the As_Ga substitutional defect near the Al2O3/In0.5Ga0.5As(001) interface (cation-terminated In0.5Ga0.5As face) (9.3 Å into the In0.5Ga0.5As from interface 2, the lower cation-terminated (001) face of In0.5Ga0.5As against Al2O3, at a site bonded to 4 As) was studied in DFT (r2SCAN) (remark: one site in one model; one charge is only metastable; the same calculation in HSE06 missed its lab check), where its +2/+1 trap level above the In0.5Ga0.5As valence band edge equals -0.11 eV and its +1/0 trap level above the In0.5Ga0.5As valence band edge equals 0.22 eV.